Simulation summary

PCl3 on unpassivated, bare W(110), intact molecule, surface coverage 0.88 nm^-2 by r2SCAN+rVV10 (remark: at best metastable, as a reacted form is lower in r2SCAN+rVV10) -> minimum P-W distance between adsorbate P and surface W 2.27 angstrom, minimum Cl-W distance between adsorbate Cl and surface W 2.57 angstrom, largest P-Cl bond length change, adsorbed minus free molecule 0.190 angstrom